Computed values

Compound & Symmetry & System & Functional & Remark & Result \\
\hline
titanium vanadium oxide TiVO3 & R3c & neutral titanium vacancy defect (Va(Ti)) & r²SCAN+U & - & ΔM_tot per vacancy 2 Bohr magnetons \\
marcasite-type OsAs2 & - & (101) slab & DFT (r2SCAN) & - & workfunction 5.0 eV \\
Cs4MgS3 & P-1 & (010) surface & HSE06, as a correction to r²SCAN+rVV10 & about 0.8 eV less on a face of like energy & HSE06 ionisation potential (IP) for the lowest-energy facet 3.61 eV; electron affinity χ calculated with HSE06 0.82 eV \\
Sc2TeSe2 & Fdd2 & - & DFT (r2SCAN) & - & r2SCAN-calculated ε_inf 9.79 \\
Cd2SnGeP4 & I-4 & (121) slab & DFT (r2SCAN) & - & surface energy per unit area 0.8 J m-2 \\
barium zirconium tungsten oxide Ba12Zr9W2O36 & Cmmm & - & DFT (r2SCAN) & - & V/N 15 Å^3/atom \\
monoclinic 1T'-tungsten ditelluride & - & - & r²SCAN+rVV10 & - & net magnetic moment μ 0.0 Bohr magnetons per atom \\
NiCu4Zn & Cmmm & - & DFT (r2SCAN) & - & modulus of rigidity 61 GPa; modulus of elasticity 164 GPa \\
lithium hafnium nitride LiHf2N3 & P-3m1 & - & DFT (PBEsol) & - & formation energy from the elements -1.6 eV/atom \\
nickel metavanadate & C2/c & (100) slab & r²SCAN+U+rVV10 & - & ionisation potential from a semi-local functional 9.17 eV; depth of the conduction band minimum below the vacuum level in semilocal DFT 6.36 eV \\
pyrochlore neodymium zirconate & - & element: Zr & DFT (r2SCAN) & - & electric field gradient Vzz at the Zr site 13.29 10²¹ V/m²; Zr quadrupolar asymmetry parameter ηQ 0.00; quadrupole coupling of ⁹¹Zr 56.55 MHz; frequency of ⁹¹Zr's highest NQR line 16.96 MHz \\
LiIrAl2 & Fm-3m & interstitial H & DFT (r2SCAN) & - & binding energy of a single interstitial H atom -0.63 eV; volume occupied by a single inserted H atom 4.3 Å^3; net cell magnetic moment change ΔM for one added H atom 0.00 Bohr magnetons \\